First-principles data

mBJ gives trigonal elemental selenium (space group P3121, No. 152) (sheared by +1.5% between the [11-20] and [0001] axes) (remark: doubtful: the result may owe much to the strain of another method's geometry) a strong-absorption edge at α = 10 × 10⁴ cm⁻¹ of 2.296 eV.
DFT (PBEsol) predicts that Pb2ZnGe2O7 (space group P-421m, No. 113) (at 6 GPa) has a strong-absorption edge at α = 10 × 10⁴ cm⁻¹ of 3.590 eV, a reflectance (589 nm) of 15.80 %, a refractive index n (λ = 589 nm) of 2.319, an extinction coefficient κ (λ = 589 nm) of 0.003, a refractive index n (λ = 193 nm) of 2.121 and an extinction coefficient κ (λ = 193 nm) of 1.137.
TASK predicts that SrMgO4 (space group C2, No. 5) has a strong-absorption edge at α = 10 × 10⁴ cm⁻¹ of 5.086 eV, a reflectance (589 nm) of 6.308 %, a refractive index n (λ = 589 nm) of 1.671, an extinction coefficient κ (λ = 589 nm) of 0.000, a refractive index n (λ = 193 nm) of 1.637 and an extinction coefficient κ (λ = 193 nm) of 0.125.
DFT (r2SCAN) gives KFeF6 (space group R-3) a strong-absorption edge at α = 10 × 10⁴ cm⁻¹ of 2.608 eV, a reflectance (589 nm) of 15.95 %, a refractive index n (λ = 589 nm) of 2.329, an extinction coefficient κ (λ = 589 nm) of 0.017, a refractive index n (λ = 193 nm) of 1.904 and an extinction coefficient κ (λ = 193 nm) of 1.017.
hybrid DFT (HSE06) gives H2Ca2O3 (space group P-3m1) (+1.6% uniaxial strain along [11-20]) a strong-absorption edge at α = 10 × 10⁴ cm⁻¹ of 6.667 eV, a reflectance (589 nm) of 6.233 %, a refractive index n (λ = 589 nm) of 1.665, an extinction coefficient κ (λ = 589 nm) of 0.000, a refractive index n (λ = 193 nm) of 2.019 and an extinction coefficient κ (λ = 193 nm) of 0.099.
MS1 gives SbN9 (space group R-3) (at 2 GPa) a strong-absorption edge at α = 10 × 10⁴ cm⁻¹ of 3.830 eV, a reflectance (589 nm) of 16.50 %, a refractive index n (λ = 589 nm) of 2.368, an extinction coefficient κ (λ = 589 nm) of 0.000, a refractive index n (λ = 193 nm) of 1.815 and an extinction coefficient κ (λ = 193 nm) of 2.161.
DD-RSH-CAM predicts that CsKCa2P2 (space group P4mm, No. 99) has a strong-absorption edge at α = 10 × 10⁴ cm⁻¹ of 3.431 eV, a reflectance (589 nm) of 16.84 %, a refractive index n (λ = 589 nm) of 2.392, an extinction coefficient κ (λ = 589 nm) of 0.000, a refractive index n (λ = 193 nm) of 1.277 and an extinction coefficient κ (λ = 193 nm) of 1.732.
WC predicts that rhombohedral AgBiSe2 (space group R-3m) (at 6 GPa) has a strong-absorption edge at α = 10 × 10⁴ cm⁻¹ of 1.268 eV, a reflectance (589 nm) of 66.89 %, a refractive index n (λ = 589 nm) of 6.290, an extinction coefficient κ (λ = 589 nm) of 4.780, a refractive index n (λ = 193 nm) of 1.120 and an extinction coefficient κ (λ = 193 nm) of 1.493.
SOGGA predicts that MgCdSe2 (space group Amm2, No. 38) ((100) in-plane biaxial strain of -0.5%) has a strong-absorption edge at α = 10 × 10⁴ cm⁻¹ of 2.844 eV, a reflectance (589 nm) of 21.83 %, a refractive index n (λ = 589 nm) of 2.736, an extinction coefficient κ (λ = 589 nm) of 0.203, a refractive index n (λ = 193 nm) of 2.364 and an extinction coefficient κ (λ = 193 nm) of 2.022.
DFT (PBEsol) predicts that AgGaO2 (space group Pna21) (+1% biaxial strain in the (100) plane) has a strong-absorption edge at α = 10 × 10⁴ cm⁻¹ of 2.676 eV, a reflectance (589 nm) of 15.87 %, a refractive index n (λ = 589 nm) of 2.243, an extinction coefficient κ (λ = 589 nm) of 0.383, a refractive index n (λ = 193 nm) of 1.897 and an extinction coefficient κ (λ = 193 nm) of 0.757.
DFT (PBEsol) gives Y6ScInN8 (space group P2/m) a strong-absorption edge at α = 10 × 10⁴ cm⁻¹ of 1.331 eV, a reflectance (589 nm) of 28.76 %, a refractive index n (λ = 589 nm) of 3.054, an extinction coefficient κ (λ = 589 nm) of 0.845, a refractive index n (λ = 193 nm) of 2.440 and an extinction coefficient κ (λ = 193 nm) of 1.541.
OFR2 gives ScB3N4 (space group P-43m, No. 215) (P-43m ordering) a strong-absorption edge at α = 10 × 10⁴ cm⁻¹ of 3.729 eV, a reflectance (589 nm) of 20.49 %, a refractive index n (λ = 589 nm) of 2.654, an extinction coefficient κ (λ = 589 nm) of 0.000, a refractive index n (λ = 193 nm) of 2.466 and an extinction coefficient κ (λ = 193 nm) of 1.038.